Calculated properties

Within DFT-r2SCAN, SnSi2Ge3 (Cm) (+2% biaxial strain in the (001) plane) is found to have an a-axis length of 13.70 Å, a lattice parameter b of 4.133 Å, a c-axis length of 5.691 Å, a density of 4.483 g/cm^3, a mean NN distance of 2.451 Å and a shortest Sn–neighbor distance in the first coordination shell of 2.611 Å.
Al3B2As5 (Imm2) (-1.5% biaxial strain in the (100) plane) was studied in DFT-HSE06, where its a-axis length equals 3.743 Å, its lattice parameter b equals 18.41 Å, its c-axis length equals 5.355 Å, its density equals 4.295 g/cm^3, its mean NN distance equals 2.191 Å and its shortest As–neighbor distance in the first coordination shell equals 2.066 Å.
Within HSE06+D3, W₂HfO₈ (P-3m1) (biaxial ε_∥ = +1.6%, (0001) plane) is found to have an a-axis length of 5.937 Å, a mean NN distance of 1.793 Å, a shortest W–neighbor distance in the first coordination shell of 1.717 Å and a distance from W to its farthest first-shell neighbor of 1.799 Å.
Within DFT-HSE06, Cd2SeTe (I-42d) (at 2 GPa) is found to have an a-axis length of 6.268 Å, a c-axis length of 12.52 Å, a density of 5.826 g/cm^3, a mean NN distance of 2.676 Å, a shortest Te–neighbor distance in the first coordination shell of 2.794 Å and a distance from Te to its farthest first-shell neighbor of 2.794 Å.
Within DFT-HSE06, YBa₂O₃F (P4/nmm) is found to have an a-axis length of 4.367 Å, a c-axis length of 13.63 Å, a density of 5.501 g/cm^3 and a mean NN distance of 2.347 Å.
Within r2SCAN+D3(BJ), In3Ga5Se5S3 (P3m1) (at 2 GPa) is found to have an a-axis length of 3.750 Å, a c-axis length of 31.24 Å, a density of 5.169 g/cm^3, a mean NN distance of 2.458 Å, a shortest Ga–neighbor distance in the first coordination shell of 2.371 Å and a distance from Ga to its farthest first-shell neighbor of 2.584 Å.
LaBrClI (Pm) was studied in DFT-HSE06, where its a-axis length equals 7.726 Å, its lattice parameter b equals 4.511 Å, its c-axis length equals 8.251 Å, its density equals 4.886 g/cm^3, its mean NN distance equals 3.084 Å and its β (conventional cell) equals 115.7 deg.
Within r2SCAN+rVV10, AlBN₂ (Cm) (biaxial ε_∥ = +0.75%, (001) plane) is found to have an a-axis length of 5.676 Å, a lattice parameter b of 2.731 Å, a c-axis length of 4.804 Å, a density of 3.021 g/cm^3, a mean NN distance of 1.588 Å and a shortest N–neighbor distance in the first coordination shell of 1.496 Å.
Within DFT-r2SCAN, W₆Ti (R-3m) is found to have an a-axis length of 4.469 Å, a c-axis length of 19.22 Å, a density of 17.25 g/cm^3 and a mean NN distance of 2.714 Å.
Within HSE06+D3, ZrSSe (P2₁/m) (biaxial ε_∥ = -0.75%, (100) plane) is found to have an a-axis length of 6.220 Å, a lattice parameter b of 3.693 Å, a c-axis length of 6.383 Å, a density of 4.582 g/cm^3, a mean NN distance of 2.585 Å and a shortest Se–neighbor distance in the first coordination shell of 2.671 Å.
Within r2SCAN+rVV10, WSe₂ (R-3m) is found to have an a-axis length of 3.296 Å, a c-axis length of 19.49 Å, a density of 9.287 g/cm^3, a mean NN distance of 2.545 Å and an average distance from W to its 6 nearest neighbors of 2.545 Å. Experiment gives WSe2 (P63/mmc) a density of 9.2 g/cm³.
AlLuMgO₄ (Imma) was studied in DFT-r2SCAN, where its a-axis length equals 5.968 Å, its lattice parameter b equals 6.274 Å, its c-axis length equals 8.610 Å, its density equals 5.980 g/cm^3, its mean NN distance equals 1.985 Å and its shortest Al–neighbor distance in the first coordination shell equals 1.919 Å.
MoNb₅CN₅ (P3m1) was studied in DFT-r2SCAN, where its a-axis length equals 2.957 Å, its c-axis length equals 17.16 Å, its density equals 8.210 g/cm^3 and its mean NN distance equals 2.204 Å.
Ga₂CuLaMg (I-4m2) was studied in DFT-r2SCAN, where its a-axis length equals 4.324 Å, its c-axis length equals 10.92 Å, its density equals 5.955 g/cm^3 and its mean NN distance equals 2.707 Å.
PdRb₂H₂ (I4/mmm) was studied in DFT-r2SCAN, where its a-axis length equals 4.305 Å, its c-axis length equals 12.77 Å, its density equals 3.921 g/cm^3, its mean NN distance equals 2.200 Å and its average distance from Rb to its 5 nearest neighbors equals 3.028 Å.
SnHgS (P3m1) was studied in DFT-PBEsol, where its a-axis length equals 4.008 Å, its c-axis length equals 5.306 Å, its density equals 7.906 g/cm^3, its mean NN distance equals 2.807 Å and its average distance from Sn to its 6 nearest neighbors equals 2.888 Å.
Within DFT-r2SCAN, Nb5Cr (Cmmm) (at 5 GPa) is found to have an a-axis length of 4.663 Å, a lattice parameter b of 13.24 Å, a c-axis length of 3.211 Å, a density of 8.652 g/cm^3, a mean NN distance of 2.667 Å and a shortest Cr–neighbor distance in the first coordination shell of 2.619 Å.
Within DFT-r2SCAN, ZnHgSTe (R3m) is found to have an a-axis length of 4.235 Å, a c-axis length of 42.04 Å, a density of 6.495 g/cm^3 and a mean NN distance of 2.504 Å.
ordered GeAs₀.₂₅P₀.₇₅ (I4mm) (P = 6 GPa) was studied in DFT-r2SCAN, where its a-axis length equals 4.979 Å, its c-axis length equals 11.18 Å, its density equals 5.495 g/cm^3, its mean NN distance equals 2.368 Å, its shortest As–neighbor distance in the first coordination shell equals 2.433 Å and its distance from As to its farthest first-shell neighbor equals 2.537 Å.
hcp Ru (P6₃/mmc) (-1.5% [11-20] uniaxial strain) was studied in DFT-r2SCAN, where its a-axis length equals 2.699 Å, its c-axis length equals 4.282 Å, its density equals 12.55 g/cm^3, its mean NN distance equals 2.641 Å, its shortest Ru–neighbor distance in the first coordination shell equals 2.641 Å and its distance from Ru to its farthest first-shell neighbor equals 2.699 Å. Experiment gives unstrained Ru (hcp, P63/mmc) a = 2.699, c = 4.273 Å and a density of 12.37 g/cm³.
In₃NPAs (P3m1) was studied in DFT-r2SCAN, where its a-axis length equals 4.005 Å, its c-axis length equals 9.939 Å, its density equals 5.586 g/cm^3, its mean NN distance equals 2.377 Å, its shortest As–neighbor distance in the first coordination shell equals 2.564 Å and its distance from As to its farthest first-shell neighbor equals 2.618 Å.
Gd₂Si₂O₇ (C2/m) (P = 5 GPa) was studied in DFT-PBEsol, where its a-axis length equals 6.916 Å, its lattice parameter b equals 8.890 Å, its c-axis length equals 4.686 Å, its density equals 5.666 g/cm^3, its mean NN distance equals 1.738 Å and its shortest O–neighbor distance in the first coordination shell equals 1.618 Å. In the lab, Gd2Si2O7 (orthorhombic, type E, Pna21) at ambient pressure shows a density of 5.47 g/cm³.
cristobalite-type PNO (I2₁2₁2₁) was studied in DFT-r2SCAN, where its a-axis length equals 4.447 Å, its lattice parameter b equals 4.773 Å, its c-axis length equals 7.024 Å, its density equals 2.717 g/cm^3, its mean NN distance equals 1.574 Å and its shortest P–neighbor distance in the first coordination shell equals 1.563 Å.
GeSi5 (I-4m2) (-2% uniaxial strain along [110]) was studied in DFT-r2SCAN, where its a-axis length equals 3.844 Å, its c-axis length equals 16.50 Å, its density equals 2.903 g/cm^3, its mean NN distance equals 2.357 Å, its shortest Ge–neighbor distance in the first coordination shell equals 2.384 Å and its distance from Ge to its farthest first-shell neighbor equals 2.384 Å.
Ta2GaC MAX phase (P63/mmc) (-2.4% biaxial strain in the (0001) plane) was studied in DFT-r2SCAN, where its a-axis length equals 3.032 Å, its c-axis length equals 13.86 Å, its density equals 13.35 g/cm^3, its mean NN distance equals 2.324 Å, its shortest Ta–neighbor distance in the first coordination shell equals 2.163 Å and its distance from Ta to its farthest first-shell neighbor equals 2.163 Å. Experimentally, unstrained Ta2GaC (MAX phase, P63/mmc) has a = 3.1, c = 13.57 Å. Experimentally, unstrained Ta2GaC (P63/mmc) has a density of 13.01 g/cm³ (X-ray diffraction).
AlGa₂InSb₂As₂ (Cm) (-2% [001] uniaxial strain) was studied in DFT-HSE06, where its a-axis length equals 14.10 Å, its lattice parameter b equals 4.292 Å, its c-axis length equals 7.244 Å, its density equals 5.191 g/cm^3, its mean NN distance equals 2.525 Å and its shortest Al–neighbor distance in the first coordination shell equals 2.468 Å.
Within DFT-r2SCAN, Ag₂CaGe₂ (I4/mmm) (-2% [110] uniaxial strain) is found to have an a-axis length of 4.290 Å, a c-axis length of 10.99 Å, a density of 6.587 g/cm^3, a mean NN distance of 2.660 Å, a shortest Ge–neighbor distance in the first coordination shell of 2.393 Å and a distance from Ge to its farthest first-shell neighbor of 2.647 Å. In the lab, unstrained Ag2CaGe2 (ThCr2Si2 type, I4/mmm) shows a = 4.33, c = 10.93 Å.
Within DFT-HSE06, SrCuO6I (P312) (+1.5% uniaxial strain along [1-100]) is found to have an a-axis length of 5.154 Å, a density of 5.064 g/cm^3 and a distance from Sr to its farthest first-shell neighbor of 2.535 Å.
Within DFT-r2SCAN, SrHOI (P6₃mc) is found to have an a-axis length of 4.277 Å, a c-axis length of 11.51 Å, a density of 4.216 g/cm^3, a mean NN distance of 1.895 Å, a shortest I–neighbor distance in the first coordination shell of 3.107 Å and a distance from I to its farthest first-shell neighbor of 3.811 Å.
Within DFT-r2SCAN, SnPt₅ (C2/m) is found to have an a-axis length of 4.866 Å, a lattice parameter b of 8.641 Å, a c-axis length of 4.811 Å, a density of 18.95 g/cm^3, a mean NN distance of 2.801 Å and a β (conventional cell) of 108.6 deg.
ZnCdSeTe (P3m1) was studied in DFT-r2SCAN, where its a-axis length equals 4.312 Å, its c-axis length equals 14.27 Å, its density equals 5.557 g/cm^3 and its mean NN distance equals 2.583 Å.
cubic ReO3 (Pm-3m) (+0.5% uniaxial strain along [111]) was studied in DFT-r2SCAN, where its a-axis length equals 3.748 Å, its density equals 7.385 g/cm^3, its mean NN distance equals 1.874 Å, its shortest Re–neighbor distance in the first coordination shell equals 1.874 Å, its distance from Re to its farthest first-shell neighbor equals 1.874 Å and its mean ε_trans equals -0.185 %. Experimentally, unstrained ReO3 (D0_9, Pm-3m) has a density of 7.38 g/cm³. Experimentally, unstrained ReO3 (cubic, Pm-3m) has a = 3.75 Å.